First-principles data

Sr2Ca(BO3)2 (C2/m), T = 300 K; r2SCAN; lattice thermal conductivity (a): 3.7 W/(m K); lattice thermal conductivity (b): 2.4 W/(m K); lattice thermal conductivity (c): 2.8 W/(m K)
Mg2Al2Te2Se3 (P-3m1); r2SCAN+rVV10; rms displacement at 298 K (Mg, c): 0.128 Å; rms displacement at 298 K (Mg, perpendicular to c): 0.126 Å; rms displacement at 298 K (Al, c): 0.117 Å; rms displacement at 298 K (Al, perpendicular to c): 0.112 Å; rms displacement at 298 K (Te, c): 0.120 Å; rms displacement at 298 K (Te, perpendicular to c): 0.106 Å
BaYCuTe2S (Cmcm); r2SCAN+SOC (remark: The undoped crystal's own electrons and holes change the coefficient by 10 μV/K or more up to 10¹⁹ per cm³ at 900 K, and the second set's often at heavier doping and lower temperature too. Those values hang on the gap, and on giving electrons and holes the same relaxation time. r2SCAN usually makes a gap too narrow. HSE06 gives these bands a gap of 1.06 eV); undoped Seebeck coefficient (a, 600 K): -108 μV/K; undoped Seebeck coefficient (a, 900 K): -117 μV/K; undoped Seebeck coefficient (b, 600 K): -18 μV/K; undoped Seebeck coefficient (b, 900 K): -12 μV/K; undoped Seebeck coefficient (c, 600 K): -312 μV/K; undoped Seebeck coefficient (c, 900 K): -257 μV/K
Zn2TaN3 (Cmc2_1); r2SCAN; highest polar longitudinal frequency: 847 cm-1
TlSb4F13 (I-4); r2SCAN; refractive indices for light polarised (across c): 1.652; refractive indices for light polarised (along c): 1.680
La2MgPdO6 (R-3), at 300 K; r2SCAN; frequency below which heat is carried in 100 nm grains (50%): 110 cm-1; frequency below which heat is carried in 100 nm grains (90%): 470 cm-1
AlSe (P6_3/mmc), T = 300 K; r2SCAN+rVV10; lattice thermal conductivity: 24 W/(m K); isotopically pure lattice thermal conductivity: 27 W/(m K); lattice thermal conductivity in 100 nm grains: 11 W/(m K); lattice thermal diffusivity: 16 mm²/s; isochoric heat capacity: 1.48 MJ/(m³ K); heat capacity weighted anharmonic linewidth percent of frequency: 0.62
Se (C222_1), p-type conduction; r2SCAN+SOC; highest power factor over relaxation time (300 K): 21 ×10¹⁰ W/(m K² s); highest power factor over relaxation time (600 K): 52 ×10¹⁰ W/(m K² s); highest power factor over relaxation time (900 K): 71 ×10¹⁰ W/(m K² s)